Simulation summary

HCN* → CH* + N* on Ru(0001) precovered with 7.9 F/nm², 1.02 nm² cell | r2SCAN+rVV10//rev-vdW-DF2 (remark: the same calculation in rev-vdW-DF2 missed its lab check on clean surfaces' barriers; the layer rearranges into a higher form than its reference, and a lower one may exist; the barrier may be too low, as DFT didn't follow the whole path; any barrier to entering the layer is left out) | energy of the transition state relative to the gas-phase reactant -0.62 eV
HCOOH* → HCOO* + H* on Mo(110) precovered with 8.9 Cl/nm², 1.12 nm² cell | r2SCAN+rVV10//rev-vdW-DF2 (remark: the same calculation in rev-vdW-DF2 missed its lab check on clean surfaces' barriers; the layer rearranges into a higher form than its reference, and a lower one may exist; any barrier to entering the layer is left out) | energy of the transition state relative to the gas-phase reactant 0.05 eV
Rh(CH2CHCH2)3* dissociation into Rh(CH2CHCH2)2* and CH2CHCH2* on H-precovered Rh(111) (12.7 H/nm²), 1.57 nm² cell | rev-vdW-DF2 (remark: this method missed its lab check on clean surfaces' barriers; any barrier to entering the layer is left out; DFT didn't follow the whole path) | energy of the transition state relative to the gas-phase reactant -0.85 eV
cyclo[CH2CH2CH2CH2CH2]* → cyclo[CH2CH2CH2CH2CH]* + H* on Ir(211) | RPBE//rev-vdW-DF2 | energy of the transition state relative to the gas-phase reactant 0.81 eV